Computed values

| crystal | symmetry | theory | remark | CBM effective mass [m_0] |
|---|---|---|---|---|
| BaGa₂O₄ | Ama2 | DFT (PBEsol) | - | 0.36 |
| B₃PAsSb | P3m1 | DFT (r2SCAN) | - | 0.30 |
| MgCd₂Zn₃Te₆ | Pmm2 | DFT (PBEsol) | - | 0.09 |
| CdSnSeO₆ | P312 | LDA+U | - | 0.24 |
| Ba₂WO₅ | C2/c | SOGGA | - | 0.76 |
| NSe₂O | P1̄ | r2SCAN+D3(BJ) | - | 1.66 |
| Ca₂Zn₃O₅ | R3̄m | DFT (PBEsol) | - | 0.29 |
| Ga₄S₄TeSe | Imm2 | PBEsol+SOC | doubtful | 0.44 |